ordered InTe0.5S0.5(110) surface (space group Pmn2_1, #31) (15.6 Å thin film) was studied in GGA-PBEsol, where its ionization energy equals 5.0 eV.
Within r²SCAN, Cu2FeAlO4(11-20) surface (space group P-3m1, #164) (5.6 Å thin film) is found to have an ionization energy of 4.9 eV.
Within r²SCAN, a 2D sheet of Nb3ReSe8 (space group Cm, #8) (number of layers: 1) is found to have an ionization energy of 5.5 eV.
Within r²SCAN, ullmannite-type IrBiTe(001) surface (9.8 Å thin film) is found to have an ionization energy of 4.7 eV.
Within SCAN, the (001) surface of CaBi2O4 (space group C2/m) (18.3 Å film) is found to have an ionization energy of 5.8 eV.
Within r²SCAN+rVV10, a sheet of CoSeBr (space group C2/m) (3 layers) is found to have an ionization energy of 5.8 eV.
Within HSEsol, a sheet of InTe (space group R-3m) (2 layers) is found to have an ionization energy of 5.5 eV.
A 2D sheet of InS was studied in PBEsol+D3(BJ), where its ionization energy equals 6.2 eV.
Within rVV10, a 2D sheet of ordered AuBr0.5I0.5 (space group P4_2cm, #101) (number of layers: 1) (remark: doubtful) is found to have an ionization energy of 5.0 eV.
Within r²SCAN, Sr2YTaO6(010) surface (space group P2_1/c, #14) (8.8 Å thin film) is found to have an ionization energy of 5.8 eV.
A thin film exposing the (11-20) face of RbNaTlBi (around 11 Å in thickness, indices relative to the ordered structure's axes) was studied in GGA-PBEsol, where its ionization energy equals 3.0 eV.
BaSrCdAs2(010) surface (space group Cmc2_1, #36) (8.7 Å thin film) was studied in r²SCAN+D4, where its ionization energy equals 2.7 eV.